Crystal & Space group & Theory & V_Cl hopping barrier E$_{mig}$ for the easiest percolating pathway at the HSE06 level [eV] \\
\hline
ScLiRb$_{2}$Cl$_{6}$ & Fm$\bar{3}$m, #225 & a search for hops corrected in HSE06 (with a learned potential, which alone relaxed some or all structures) & 0.668 \\